DFT results

[DFT-r2SCAN] interstitial Cl near the interface of HfO2/SiO2 on Si(001) (model 2), 1.7 Å into the amorphous SiO2 from interface 4, the lower (001) face of Si against SiO2, bonded to 1 Si at charge +1, bonded to 1 Hf + 1 Si at charge -1 (remark: one site in one model; its rebonding leaves an atom further out short of a bond; not converged with the cell's size; its depth differs with its charge; the same calculation in HSE06 missed its lab check): effective correlation energy U (charge 0) = 0.34 eV
[rev-vdW-DF2] CHOH adsorbed on Ru(10-15) precovered with 0.6 cymene per nm², 1.69 nm² cell, cymene: p-cymene (remark: the search may have missed a lower arrangement of the layer): net Bader charge on the adsorbate = -0.31 e, work function change on adsorption = 0.11 eV, highest harmonic wavenumber of the adsorbate = 3290 cm-1
[transition-state theory on RPBE with PBEsol's prefactor] Au adatom at a close-packed Ta(110) step (remark: the same calculation in r2SCAN+rVV10 missed its lab check on barriers; the prefactor is assumed, and may be tenfold off): rate per path of descending the step by exchange (25 °C) = 1.3e-05 s⁻¹, rate per path of descending the step by exchange (100 °C) = 0.032 s⁻¹, rate per path of descending the step by exchange (250 °C) = 220 s⁻¹, rate per path of descending the step by exchange (400 °C) = 31000 s⁻¹
[RPBE//rev-vdW-DF2] Ir(CH2CHCH2)(CO)3 on the (111) surface of iridium precovered with 5.6 NH species per nm², 1.61 nm² cell (remark: the same calculation in rev-vdW-DF2 missed its lab check on clean surfaces; a bond is so stretched that an adsorbate may be little more than its pieces; a ligand is bound by another atom than usual; the layer rearranges into a higher form than its reference, and a lower one may exist; an adsorbed state may be short-lived; it may split as it lands; the layer has a lower arrangement that the search missed; the search may have missed a lower arrangement of the layer): change in adsorption energy from the clean surface (positive if weaker) = 1.34 eV
[DFT-HSE06] near-interface C dangling-bond defect (three Si neighbors) in the polar-face SiO2/4H-SiC stack after substitution of As for the undercoordinated atom, 0.9 Å into the 4H-SiC from interface 2, the C face, (000-1), of 4H-SiC against SiO2 (remark: one site in one model): net spin moment (charge state 0) = 0.00 μB, length of the As atom's shortest bond, to Si (charge state 0) = 2.259 Å, intrinsic atomic orbital (IAO) charge of the As atom (charge state 0) = -0.20 e
[DFT-r2SCAN] H-decorated B_Si near the (001) Si–Si4O5N2 interface, 3.5 Å into the Si from interface 1 (remark: one site in one model; not checked against measurements): binding energy (positive if bound) relative to interstitial H 5.5 Å into the Si (Fermi level at the VBM of Si) = 1.05 eV, binding energy (positive if bound) relative to interstitial H 5.5 Å into the Si (Fermi level at mid-gap of Si) = 1.05 eV, binding energy (positive if bound) relative to interstitial H 5.5 Å into the Si (Fermi level at the CBM of Si) = 0.74 eV
[transition-state theory on rev-vdW-DF2//r2SCAN+rVV10] otherwise clean GaAs(001)-β2(2×4), reaction AsH3(g) + Cl* → AsH2* + HCl(g) (exchange with a surface group; the molecule's H atom bonds to the surface group's Cl atom, and the rest of the molecule stays on the surface) at a surface Ga atom at the trench's edge, a neighbouring As bears H, 2.55 nm² cell (remark: not checked against measurements): log10 of the rate of crossing the barrier in s⁻¹ (from the gas at 1 Torr, per free site, 400 °C) = -5.3, log10 of the rate of crossing the barrier in s⁻¹ (from the gas at 1 Torr, per free site, 550 °C) = -3.7, log10 of the rate of crossing the barrier in s⁻¹ (from the gas at 1 Torr, per free site, 700 °C) = -2.6, log10 of the rate constant of crossing the barrier in s⁻¹ (from the adsorbed state, 400 °C) = 1.3, log10 of the rate constant of crossing the barrier in s⁻¹ (from the adsorbed state, 550 °C) = 3.5, log10 of the rate constant of crossing the barrier in s⁻¹ (from the adsorbed state, 700 °C) = 5.0
[HSE06-D3//r2SCAN+rVV10] hexafluorobutadiene adsorbed on bare GaN(10-10), coverage 1.01 per nm², intact (remark: not checked against measurements): adsorption energy (negative if bound) = -3.52 eV